{"formula": "bare tetragonal W2N(001), of the β-Mo2N type", "case": "reaction RuO4 → RuO3* + O*, 1.46 nm² cell", "xc": "r2SCAN+rVV10", "remark": "other bonds change too; the saddle may be that of another motion; the slab has a lower form", "Ru–O separation at the saddle point for the bond that breaks [Å]": 3.77, "lower bound on the imaginary frequency along the reaction coordinate at the transition state [cm⁻¹]": 114, "ZPE contribution to the energy of the transition state measured from the separated reactants [eV]": -0.02}
{"formula": "Ti(NMe2)4 adsorbed on bare Si(100), with buckled dimers (p(2×2))", "case": "adsorbed as the whole molecule, 0.85 per square nanometre", "xc": "r2SCAN+rVV10", "remark": "partly dissociated, with a bond stretched by over 18%", "Bader charge on the adsorbate (net, positive for electron loss) [e]": -0.45, "ΔE_vac on adsorption [eV]": -1.63}
{"formula": "a-In–Ga–Zn–O with cation ratio In:Ga:Zn = 4:2:3", "case": "In atom (neighbours O at 2.10, 2.11, 2.13, 2.24 and 2.25 Å; nearest metal Zn at 3.06 Å; 2.46 Å from the defect) at an O vacancy (charge +1; the missing O was bonded to 1 In, 1 Ga and 1 Zn; nearest metals Ga at 1.9 Å, Zn at 2.4 Å, In at 2.5 Å, Zn at 2.9 Å and In at 3.5 Å)", "xc": "HSE06 on r2SCAN geometries", "remark": "not checked against measurements; a learned potential made the glass; it may ionize in a larger cell; this method's Ga and In couplings were 30 to 70% too small in two measured radicals; the isotropic part lacks core polarization; this form is never the stable one in HSE06", "isotropic hyperfine constant A_iso of ¹¹⁵In [MHz]": 142, "smallest-magnitude eigenvalue of the In-115 hyperfine matrix [MHz]": 136, "intermediate-magnitude principal value of the ¹¹⁵In hyperfine tensor [MHz]": 137, "largest-magnitude principal value of the ¹¹⁵In hyperfine tensor [MHz]": 152}
{"formula": "bare Cu(111)", "case": "ordered monolayer of the sulfonic acid C10H5F17O3S (R-SO3H → RSO3* + ½ H2, R = 1H,1H,2H,2H-perfluorodecyl), 3.64 molecules per nm², 2 per cell", "xc": "rev-vdW-DF2", "remark": "this kind of calculation missed its lab check; such tilts were far too large", "average angle between the molecular tails and the surface normal [degrees]": 29}
{"formula": "α-quartz SiO2(0001) surface with 9.7 F atoms/nm²", "case": "etch step (*O)SiF3 + COF2(g) → *OCOF + SiF4(g) (COF2 breaking the last Si-O back bond; once the site has reacted with 1 HF), 1.44 nm² supercell", "xc": "RPBE//r2SCAN+rVV10", "remark": "not checked against measurements", "E_ads of the reactant (negative if bound) [eV]": 0.11, "reaction energy from separated reactants to separated products [eV]": -0.47, "reaction energy ΔEr (free reactants to adsorbed products, desorption excluded) [eV]": -0.21, "energy required to desorb the volatile reaction product [eV]": -0.26}
{"formula": "bare NiAl(110)", "case": "F atom (in C4F4; bonded to C; F-C 1.37 Å; one of 2 alike) of reacted hexafluorobutadiene (split into 2 × F (on Al) and C4F4 (on Al and Ni)), coverage 1.08 per nm²", "xc": "r2SCAN ΔSCF on r2SCAN+rVV10 geometries", "remark": "its lab check passed, but had no case like this; other products may be lower", "F 1s core-level binding energy (CLBE, Fermi-level reference, aligned to one measured peak) [eV]": 685.62}
{"formula": "O⁻ + TeOF⁺ ion-pair channel of gas-phase TeO2F under electron impact", "xc": "B2GP-PLYP-D3(BJ)//ωB97X-D3(BJ)", "remark": "not checked against measurements", "thermodynamic threshold energy at 0 K [eV]": 10.28}
{"formula": "zirconium nitride (ZrN)", "sg": "#225", "case": "free-standing 0.62 nm diameter [111] nanowire, Zr10N10 per period, 20 atoms in total", "xc": "PBEsol on rescaled r2SCAN geometries", "max. site magnetic moment [Bohr magnetons]": 0.28, "minimum atomic magnetic moment m_min (negative when opposite to the largest moment) [Bohr magnetons]": -0.06, "net magnetic moment per 20-atom cell (sum of atomic moments) [Bohr magnetons]": 0.69}
{"formula": "amorphous InGaZnO4 with a surface OH concentration of 6.9 × 10¹⁴ cm⁻²", "case": "etch step HBr(g) → Br (on 1 Ga) + H (on 1 O) (HBr splitting its H-Br bond, starting over Zn and O), surface unit cell of 1.16 nm²", "xc": "r2SCAN+rVV10", "remark": "not checked against measurements; one patch of a glass that a learned potential made; the surface is metastable, as it has a lower form", "E(product) − E(separated reactants) [eV]": -1.29}
{"formula": "gas-phase reaction Ni(CO)3(PEt3) → Ni(CO)3 + PEt3", "xc": "ωB97M-V//PBE0-D3(BJ)", "remark": "this method missed its lab check; unsure, as CCSD(T) disagrees", "bond dissociation enthalpy at 298 K [kJ mol⁻¹]": 136.3, "Gibbs energy change on reaction at 298 K and 1 bar [kJ mol⁻¹]": 82, "Gibbs energy change on reaction at 500 K and 1 bar [kJ mol⁻¹]": 43, "Gibbs energy change on reaction at 700 K and 1 bar [kJ mol⁻¹]": 3}
{"formula": "one Mo atom on free-standing monolayer 1T-ZrS2 with one S vacancy in the upper face", "xc": "rev-vdW-DF2 on r2SCAN+rVV10 geometries", "remark": "the same calculation in r2SCAN+rVV10 missed its lab check", "depth of the deepest binding site below the free-atom energy (positive if bound) [eV]": 4.66, "energy of the lowest-energy site referenced to the adatom on the pristine sheet [eV]": -0.04}
{"formula": "gas-phase dissociation InMe3(PMe3) → InMe3 + PMe3", "xc": "r2SCAN-D4//ωB97X-D3(BJ)", "remark": "not checked against measurements", "BDE(0 K) [eV]": 0.76}
{"formula": "Ge(100)-(2×1):H with one H per dimer atom", "case": "reaction Ge-H* + SiH2Cl2 → Ge-Cl* + SiH3Cl, 1.28 nm² surface unit cell", "xc": "HSE06-D3(BJ)//r2SCAN+rVV10", "remark": "not checked against measurements", "reaction energy from the separated reactants to the adsorbed products [eV]": -0.28, "reaction energy from the separated reactants to the separated products [eV]": 0.11, "byproduct desorption energy, E_des [eV]": 0.38}
{"formula": "gas-phase dissociative electron attachment e⁻ + GeHMeCl → GeMeCl⁻ + H", "xc": "PBE0-D3(BJ)//ωB97X-D3(BJ)", "remark": "not checked against measurements", "thermodynamic threshold energy at 0 K [eV]": 0.80}
{"formula": "fully strained (unrelaxed in-plane) epitaxial V layer on Fe(100)", "xc": "rev-vdW-DF2", "remark": "the same calculation in r2SCAN+rVV10 missed its lab check on wetting; the program warned about an electronic state", "binding energy per atom of the first monolayer relative to free atoms (positive = bound) [eV]": 5.65}
{"formula": "clean (0001) surface of ruthenium", "case": "reaction [C3H9OSi]* + Hf(NMe2)4 → NMe2* + [C3H9OSi]Hf(NMe2)3* (Hf(NMe2)4 = tetrakis(dimethylamido)hafnium) at a full inhibitor layer of methoxytrimethylsilane (bound by SiMe3(OMe) → SiC4H11O* + ½ H2; 2.5 per nm²), 1.57 nm² surface unit cell", "xc": "r2SCAN+rVV10", "remark": "not checked against measurements", "reaction energy from the separated reactants to the adsorbed products [eV]": 0.21}
{"formula": "B atom at the coherent Ir/Ru interface with Ir(111) ∥ Ru(0001)", "case": "solute coverage 1 atom per 0.77 nm², 1:1 coincidence cell, 0° rotation, Ru strained 0.5% and 0.5%", "xc": "DFT-PBEsol", "remark": "the same calculation in r2SCAN missed its lab check; an idealized interface, with no sites tried inside the Ru; the conductor would break within itself first", "Δ(2γ_int) per solute atom in the Rice-Wang model, solute on the Ru fracture surface (negative = embrittling) [eV]": -0.81}
{"formula": "hydroxylated (0001) surface of wurtzite ZnO, bearing 5.6 bridging OH per nm², after uptake of 5.5 HCl per nm²", "case": "surface unit cell of 1.08 nm²", "xc": "r2SCAN+rVV10", "remark": "a rebuilt layer, which a real surface needn't reach; from a provisional projection; the polar slab has an unscreened field", "average Cl–Zn ICOHP of added Cl bonded to 1 Zn [eV]": -2.19, "average Cl–Zn ICOBI of added Cl atoms coordinated to 1 Zn": 0.32}
{"formula": "single Al adatom on the fcc Al (311) surface", "case": "unreconstructed surface, larger 132-site supercell", "xc": "DFT-r2SCAN", "remark": "this method missed its lab check; a lower path may exist; no saddle was resolved above the path's highest minimum; the saddle point is unconfirmed", "hopping barrier across [0-11] [eV]": 0.90}
{"formula": "In-Ga-O in the amorphous phase (In:Ga at. ratio 3:1)", "case": "O atom (bonded to 3 In and 1 Ga at 1.89 to 2.27 Å), non-defective cell, melt-quench realization 1", "xc": "HSE06 on r2SCAN geometries", "remark": "such values missed their lab check; a learned potential made the glass", "oxygen-17 quadrupolar coupling C_Q [MHz]": 2.96}
{"formula": "Rh", "sg": "Fm-3m", "case": "O migration by the interstitial mechanism, path: the lowest for long-range travel", "xc": "DFT-r2SCAN", "remark": "the same calculation in PBEsol missed its lab check", "volume of migration, defined as +∂Em/∂p [Å3]": 0.7, "dE_m/dε for in-plane biaxial strain, (111) plane (ε > 0 in tension, min. over orientations) [meV/%]": -130, "dE_m/dε for in-plane biaxial strain, (111) plane (ε > 0 in tension, max. over orientations) [meV/%]": 20, "strain coefficient of the migration energy under uniaxial tension along [100] [meV/%]": -5}
{"formula": "the gas-phase dissociative ionization e⁻ + SiF(OMe)3 → SiF(OMe)2⁺ + OCH3 + 2 e⁻", "xc": "r2SCAN-D4//ωB97X-D3(BJ)", "remark": "not checked against measurements", "thermodynamic threshold energy at 0 K [eV]": 11.99}
{"formula": "gallium phosphide (GaP)", "case": "Ru_Ga", "xc": "r2SCAN with HSE06 band edges", "zero-phonon line energy E_ZPL for capture of a hole by the defect with charge -1 [eV]": 1.40, "relaxation energy for hole capture in charge state -1 [eV]": 0.23, "average phonon energy for hole capture in charge state -1 [meV]": 29, "Huang–Rhys factor (lower bound) for hole capture in the -1 charge state": 8.1, "classical hole capture barrier (q = -1) [eV]": 1.47, "300 K emission peak width (FWHM) for capture of a VBM hole by the -1 charge state [eV]": 0.27}
{"formula": "isolated neutral Sr–Sr atom pair", "case": "energies in the center-of-mass system, collision at zero impact parameter, lowest state found", "xc": "scalar-relativistic MP2", "remark": "not checked against measurements", "classical turning point at 1000 eV [Å]": 0.637}